Calculated properties

SiO₂(101) (α-cristobalite) terminated by 2.4 OH and 2.4 trimethylsilyloxy groups per nm², band of the symmetric C-H stretch of CH3 bonded to Si (the higher in wavenumber of 2 such; 2 modes per cell) at the reacting site after the step O-H* + HfCl4 → O-HfCl3* + HCl, 1.6 nm² cell / r2SCAN+rVV10 (remark: such values missed their lab check in r2SCAN+rVV10; one of several forms of this termination; the product may have lower forms) / harmonic wavenumber of the lowest mode in the band 3016 cm⁻¹ / ω_harm (highest mode of the band) 3021 cm⁻¹